DFT results

At the Boltzmann equation in the hybrid HSE06, with Mg's mass set to 65.4 level, rhombohedral Al10MgO16 (#160) (temperature: 300, grain: 20, mass of: Mg, mass: 65.4) shows a direction-averaged κ_L (20 nm grains, 300 K, HSE06 phonon BTE, one element's mass modified) of 5.30 W/m-K.